Computed values

Crystal; Space group; Method; Modulus of rigidity [GPa]; Elastic modulus (E) [GPa]; lab value
InFeO3; Pnma; r2SCAN; 79; 209; -
VCrBO5; C2/c; r2SCAN; 139; 349; -
WC-type VN; P-6m2; r2SCAN; 278.9; 664; "VN (NaCl type, Fm-3m): shear modulus = 142 GPa; VN (cubic, Fm-3m): Young's modulus = 380 GPa (298 K)"
Mn3RuSi; R3m; r2SCAN; 38; 104; -